Calculated properties

* amorphous InGaZnO4, Zn atom (neighbours O at 2.09, 2.11, 2.11 and 2.28 Å; H at 1.61 Å; nearest metal Zn at 2.75 Å; 1.61 Å from the defect) at interstitial H (charge -1; as H on metal; nearest metals Zn at 1.6 Å, Zn at 1.8 Å, In at 2.7 Å, In at 2.7 Å and Zn at 3.2 Å): HSE06 ΔSCF on r2SCAN geometries (remark: not checked against measurements; a learned potential made the glass; usually not the lowest form at this charge; includes a lasting rearrangement of the glass; without the cell's charged background, about 0.2 eV higher per unit of positive charge) ΔE_B(Zn 2p) with respect to the pristine-film Zn average 0.10 eV